Simulation summary

Compound; System; Method; Remark; Result
α-quartz SiO2(0001) with 9.7 geminal silanols per nm²; etch step (*O)2SiF2 + CHF3(g) → (*O)SiF3 + *OCHF2 (CHF3 breaking the Si-O back bond), 1.44 nm² cell; transition-state theory on HSE06-D3(BJ)//r2SCAN+rVV10 with a ωB97M-V cluster correction; r2SCAN+rVV10 missed its lab check on barriers; "log10 of the elementary-step rate per free surface site in s⁻¹ from the gas at p = 1 Torr and T = 25 °C -48.0; log10 of the elementary-step rate per free surface site in s⁻¹ from the gas at p = 1 Torr and T = 250 °C -27.3; log10 of the elementary-step rate per free surface site in s⁻¹ from the gas at p = 1 Torr and T = 600 °C -16.1; log10(k/s⁻¹) for barrier crossing from the adsorbed state at 25 °C -41.9; log10(k/s⁻¹) for barrier crossing from the adsorbed state at 250 °C -19.6; log10(k/s⁻¹) for barrier crossing from the adsorbed state at 600 °C -7.7"
clean silicon (001) surface with a 2×1 reconstruction; reaction SiH4(g) → SiH3* + H* (dissociative adsorption) at facing atoms of two dimer rows (bare Si and bare Si), surface cell area 2.36 nm²; transition-state theory on RPBE//r2SCAN+rVV10; "r2SCAN+rVV10 missed its lab check on barriers; a state with two lone dangling bonds may have a lower, spin-polarized form"; "common logarithm of the barrier-crossing frequency per free site, in s⁻¹, from the gas at 1 Torr and 400 °C -0.1; common logarithm of the barrier-crossing frequency per free site, in s⁻¹, from the gas at 1 Torr and 600 °C 0.6; common logarithm of the barrier-crossing frequency per free site, in s⁻¹, from the gas at 1 Torr and 800 °C 1.0; common logarithm of the barrier-crossing frequency per free site, in s⁻¹, from the gas at 1 Torr and 1000 °C 1.3"
otherwise H-terminated Si(110); "reaction SiHCl3(g) → SiHCl2* + Cl* (dissociative adsorption; SiHCl2 goes to the Ge atom and Cl to the Si atom) at two bonded surface atoms (bare Si and bare Ge), surface cell area 1.25 nm²"; transition-state theory on rev-vdW-DF2//r2SCAN+rVV10; r2SCAN+rVV10 missed its lab check on barriers; "common logarithm of the barrier-crossing frequency per free site, in s⁻¹, from the gas at 1 Torr and 400 °C 0.5; common logarithm of the barrier-crossing frequency per free site, in s⁻¹, from the gas at 1 Torr and 600 °C 0.6; common logarithm of the barrier-crossing frequency per free site, in s⁻¹, from the gas at 1 Torr and 800 °C 0.7; common logarithm of the barrier-crossing frequency per free site, in s⁻¹, from the gas at 1 Torr and 1000 °C 0.9; log10(k/s⁻¹) from the adsorbed state at 400 °C 9.2; log10(k/s⁻¹) from the adsorbed state at 600 °C 9.8"